Calculations on Pt$_3$RhSc$_3$ (R$\bar{3}$, no. 148) with r²SCAN yield a lattice constant a of 12.24 Å and a lattice constant c of 5.553 Å.

With HSE06@PBE, we obtain for WMoSSe3 (Pm) a calculated band gap of 1.30 eV.

With r2SCAN+SOC, we obtain for MoNZr (P4/nmm, no. 129) a density of states within about 0.2 eV of the Fermi level of 0.396 states/eV per atom.

With LDA, we obtain for a nanosheet of ordered GaTe$_{0.25}$S$_{0.75}$ (Cm, no. 8) (1-layer-thick film) a calculated band gap of 1.43 eV.

With r²SCAN, we obtain for the (11-20) surface of Si3CGe2 (P3m1) (3.6 Å film) a calculated band gap of 0.77 eV.

Calculations on Cu$_4$NiRh(110) surface (P4/mmm, no. 123) (t$_{film}$ = 5.4 Å) with GGA-PBEsol yield a mean distance to the nearest neighbour of 2.464 Å, a distance between the film's outermost nuclei of 3.693 Å and a shortest distance between two atoms of 2.399 Å.

With GGA-PBEsol, we obtain for ordered Ga$_{0.4}$Al$_{0.6}$As$_{0.2}$Sb$_{0.8}$(010) surface (Cm, no. 8) (t$_{film}$ = 8.6 Å) an electron affinity of 4.14 eV.

Calculations on a substitutional Al impurity at the Zn site (Al$_\text{Zn}$) (site 1 of 4) in ordered Mg$_{0.5}$Zn$_{0.5}$Se (Cm, no. 8) (1-in-8 replacement) with SevenNet-0 (machine-learned potential) yield a substitution energy of -0.35 eV.

Calculations on a substitutional Bi impurity at the Sn site (Bi$_\text{Sn}$) (next to 2 Ge and 2 Sn) in ordered Sn$_{0.5}$Ge$_{0.25}$Si$_{0.25}$ (I2$_1$2$_1$2$_1$, no. 24) (1-in-16 replacement) with HSE (remark: doubtful: it includes the strain energy of another functional's geometry) yield a substitution energy of 0.78 eV.

Calculations on BaS$_3$(100) surface (Aea2, no. 41) (t$_{film}$ = 10.3 Å) with r²SCAN yield a surface energy of 0.30 J/m2.

With rev-vdW-DF2, we obtain for NbSnY(100) surface (P4/nmm, no. 129) (t$_{film}$ = 6.2 Å) (remark: doubtful) a density of states within about 0.2 eV of the Fermi level of 1.235 states/eV per atom.

Calculations on In$_3$Sc$_2$(100) surface (P4/m, no. 83) (t$_{film}$ = 17.7 Å) with GGA-PBEsol yield a work function of 3.87 eV.

Calculations on Fe substituting for Te in hexagonal GaTe (P63/mmc) (1 in 16) with r2SCAN+rVV10 (remark: doubtful: it includes the strain energy of another functional's geometry) yield a substitution energy of 3.90 eV.

With HSE, we obtain for a substitutional Sb impurity at the Si site (Sb$_\text{Si}$) in Hf$_3$Si$_2$ (P4/mbm, no. 127) (1-in-12 replacement) a density of states within about 0.4 eV of the Fermi level of 0.481 states/eV per atom.

With HSE12s, we obtain for a substitutional Au impurity at the Pt site (Au$_\text{Pt}$) in a sheet of PdPtSTe$_3$ (1-in-4 replacement) a density of states within about 0.4 eV of the Fermi level of 0.333 states/eV per atom.

Calculations on Si3C2Ge (Pmn21) with GGA-PBEsol yield a density of states within about 0.4 eV of the Fermi level of 0.138 states/eV per atom.

With HSE, we obtain for Ti substituting for Sn in L12 Pd3Sn (Pm-3m) (1 in 8) a calculated gap between filled and empty levels of 0.000 eV.

Calculations on a substitutional Cr impurity at the Co site (Cr$_\text{Co}$) in double perovskite CoO$_6$Sr$_2$Te (1-in-4 replacement) with CAM-B3LYP (remark: doubtful) yield a calculated widest gap near the Fermi level of 2.212 eV.

Calculations on a substitutional Re impurity at the Ta site (Re$_\text{Ta}$) (3-fold site) in hexagonal perovskite Ba$_5$O$_{15}$Ta$_4$ (1-in-4 replacement) with r2SCAN+rVV10 (remark: doubtful: differences from other cells or methods may come from unequal k-meshes, smearings or other settings) yield a largest spin moment on one atom of 0.882 μB.

With HSE, we obtain for neutral antisite Nb on the Be sublattice (Nb$_\text{Be}$) (12-fold site) in Be$_{12}$Nb (I4/mmm, no. 139) (52-site supercell, μ_Nb at the Nb-rich limit) (remark: doubtful: it includes the strain energy of another functional's geometry) a defect formation energy of 3.76 eV.

Calculations on neutral antisite Ge on the Sn sublattice (Ge$_\text{Sn}$) (site 2 of 2) in ordered Sn$_{0.6}$Ge$_{0.4}$Se$_2$ (P$\bar{1}$, no. 2) (30-atom supercell) with rVV10 yield a density of states within about 0.4 eV of the Fermi level of 0.408 states/eV per atom.

Calculations on the (110) surface of L10 FeNi (P4/mmm) (3.5 Å film) with GGA-PBEsol yield a density of states within about 0.2 eV of the Fermi level of 0.995 states/eV per atom, a spin polarisation near the Fermi level of -64.94 % and a largest spin moment on one atom of 2.835 μB.

Calculations on CsRbH2Cl4 (I422) with PET-OMat-S (machine-learned potential) yield an energy of formation of -1.43 eV/atom.

Calculations on the (110) surface of Zr2NbRh (P4/mmm) (4.7 Å film) with HSE yield a calculated band gap of 0.00 eV.

Calculations on RbCdSbCl6 (P312) with optPBE-vdW yield a volume of 32.5 Å³/atom.

Calculations on ordered Sc$_{0.2}$In$_{0.8}$N (I4/m, no. 87) with HSE yield a calculated smallest direct gap of 2.254 eV.

Calculations on Al$_4$Pt$_3$Rh (R3, no. 146) with HSE yield a density of states within about 0.4 eV of the Fermi level of 0.362 states/eV per atom.

Calculations on MgMn5O8 (I-4m2) with r²SCAN (remark: not the ground state) yield a lattice constant a of 5.763 Å and a lattice constant c of 9.369 Å.

With HSE, we obtain for AgLaPb(11$\bar{2}$0) surface (P6$_3$mc, no. 186) (t$_{film}$ = 4.9 Å) an electron affinity of 3.54 eV.

Calculations on a neutral Gd vacancy in GdH3 (P-3c1) (24-atom cell) with GGA-PBEsol yield a density of states within about 0.4 eV of the Fermi level of 0.094 states/eV per atom, a net spin moment of the cell of 34.18 μB and a largest spin moment on one atom of 6.810 μB.

Calculations on Cu3AgZn2Si2Te8 (C2) with B3PW91 (remark: doubtful: it includes the strain energy of another functional's geometry) yield an energy of mixing from Cu2ZnSiTe4 and Ag2ZnSiTe4 in the I-42m structure of 4.792 meV/atom.

Calculations on the (010) surface of Fe5Zn (Cmmm) (11.8 Å film) with PBEsol+DMFT yield a largest lasting moment of a d shell in the paramagnet of 2.343 μB and a largest instantaneous moment of a d shell of 2.627 μB.